Simulation summary

InGa3S4 (P3m1, trigonal), +2% biaxial strain in the (0001) plane by rev-vdW-DF2 -> reciprocal of the direction-averaged inverse hole effective mass 0.292 m_e, strain energy 6.017 meV/atom, average in-plane normal stress (+ tensile, − compressive) 2.170 GPa